{"compound": "ScTiSbO6", "space_group": "P-31c", "system": "Sb on the Ti site", "method": "DD-RSH-CAM", "remark": "further charges may be stable", "donor level (+1/0) below Ec [eV]": 1.25}
{"compound": "BaW2TeO9", "space_group": "P21", "system": "W on the Te site", "method": "hybrid DFT (HSE06)", "remark": "further charges may be stable", "transition level (0/-2) below Ec [eV]": 0.53}